Calculated properties

Task: estimate the DD-PBE0 on HSE06 geometries result for an oxygen dopant on a carbon site paired with a magnesium dopant on a silicon site (OC–MgSi) in 4H-SiC (4H polytype, charge +1, spin 1/2, on the hexagonal site of C and the quasi-cubic site of Si, about C1 symmetry, nucleus: C with 4 Si at 1.88 to 1.90 Å, 2.89 Å from the atom with the most spin, the lower in isotropic coupling's size of 2 such).
Answer: carbon-13 contact hyperfine coupling 11.6 MHz, anisotropic ¹³C HFC A_aniso (A∥ = A_iso + 2A_aniso) 6.57 MHz and spin density integrated over the atom's Voronoi cell 0.059 electrons

Task: estimate the DD-PBE0 on HSE06 geometries result for a substitutional sulfur dopant (SC) in cubic diamond (C) (charge +1, spin 1/2, about C3v symmetry, nucleus: C with 3 C at 1.52 to 1.53 Å and 1 S at 1.82 Å, 1.82 Å from the atom with the most spin).
Answer: carbon-13 contact hyperfine coupling 183 MHz, anisotropic ¹³C HFC A_aniso (A∥ = A_iso + 2A_aniso) 16.3 MHz and spin density integrated over the atom's Voronoi cell 0.141 electrons